First-principles data

We ran SevenNet-l3i5 (machine-learned potential) on Sc4FeBi [C2/c] (remark: without LO-TO splitting) and found that its maximum zone-center phonon frequency (no LO-TO splitting) is 256 cm⁻¹.